First-principles data

amorphous Ga-Zn mixed oxide with a molar Ga-to-Zn ratio of 1:2, Ga atom (bonded to 4 O; 3.74 Å from the defect) at interstitial H (charge -1; as H on metal; nearest metals Zn at 1.7 Å, Zn at 1.7 Å, Zn at 2.6 Å, Ga at 2.7 Å and Zn at 2.7 Å) / LAK on r2SCAN geometries (remark: such values missed their lab check; a learned potential made the glass; usually not the lowest form at this charge) / ⁷¹Ga quadrupolar coupling constant C_Q: -7.3 MHz
amorphous In-Ga oxide (In:Ga = 1:2), Ga atom (with a share of the trapped electrons; neighbours O at 1.87, 1.89, 1.96 and 1.98 Å; nearest metal In at 2.71 Å; 1.7 Å from the defect) at an O vacancy (charge 0; the missing O was bonded to 1 In and 2 Ga; nearest metals Ga at 1.7 Å, In at 1.8 Å, Ga at 2.4 Å, Ga at 3.4 Å and Ga at 3.4 Å) / HSE06 on r2SCAN geometries (remark: such values missed their lab check; a learned potential made the glass; it may ionize in a larger cell; the sign means little, as η is near 1) / ⁷¹Ga quadrupolar coupling constant C_Q: 6.6 MHz / asymmetry parameter of the nuclear quadrupole interaction: 0.96
amorphous In-Ga oxide (In:Ga = 1:5), Ga atom (bonded to 5 O; 3.98 Å from the defect) at an O vacancy (charge +2; the missing O was bonded to 1 In and 2 Ga; nearest metals Ga at 2.2 Å, Ga at 2.4 Å, Ga at 2.8 Å, Ga at 2.8 Å and In at 2.9 Å) / HSE06 on r2SCAN geometries (remark: such values missed their lab check; a learned potential made the glass) / ⁷¹Ga quadrupolar coupling constant C_Q: -19.6 MHz
amorphous In-Ga mixed oxide with a molar In-to-Ga ratio of 3:1, Ga atom (bonded to 4 O at 1.82 to 1.90 Å), defect-free, quenched sample 5 / r2SCAN with semicore states (remark: such values missed their lab check; a learned potential made the glass) / ⁷¹Ga quadrupolar coupling constant C_Q: -11.1 MHz